monoclinic HfO2 (-111) surface after fluorination (18.3 × 10¹⁴ F atoms/cm²), surface F atom (bonded to Hf, and to Al of the adsorbate; 0.5 Å below the adsorbate-free surface's top heavy atom) beside intact adsorbed AlMe2Cl, coverage 0.76 per nm² by HSE06 ΔSCF on r²SCAN+rVV10 geometries (remark: its lab check passed, but had no case like this; the surface is metastable, as it has a lower form; a bond of the surface opens) -> F 1s core ionization energy (relative to the vacuum level of the surface with no adsorbate, calibrated using one experimental peak) 692.67 eV